Simulation summary

Nb6GaPt in Pm-3 was studied in r2SCAN, where its electronic density of states near the Fermi level (within about 0.4 eV) equals 1.133 states/eV per atom.
Within BEEF-vdW, orthorhombic Ti₄CN in Pmma, orthorhombic (2 + 2 superlattice) is found to have an electronic density of states near the Fermi level (within about 0.4 eV) of 0.646 states/eV per atom.